Simulation summary

We ran rev-vdW-DF2 on CaSnO2 (Pmmn) and found that its Im(ñ) at 193 nm is 1.295.
We ran GGA-PBEsol on Zn4SnTe5 (Imm2) and found that its electron effective mass is 0.73 m0.
We ran DFT-LDA on Ti3In (Cmcm) and found that its average volume per atom is 16.8 Å3/atom.
When Nb4Mo2C3 (P3m1) is calculated with SCAN, the electronic DOS in a window of about ±0.2 eV centered on the Fermi energy is 0.414 states/eV per atom.
In experiments on SiO2 (amorphous), the electron mass is 0.5 m_e (film, tunnelling effective mass, thermally grown thin oxide, Fowler-Nordheim tunnelling). When SiO2 (silica) (P21) is calculated with HSE, the electron effective mass is 0.57 m0.
We ran GGA-PBEsol on HgZn3SSe3 (Cm) (ε_biax = +2.4% in the (001) plane) and found that its average volume per atom is 23.5 Å3/atom.
We ran r²SCAN on LiSeAsS (Cm) (ε_biax = +1% in the (100) plane) (remark: doubtful) and found that its hole eff. mass (directional harmonic avg.) is 0.338 m0.
When SnZnSe2 (P3m1) is calculated with HSE06+D3(BJ), the theoretical bandgap is 0.79 eV.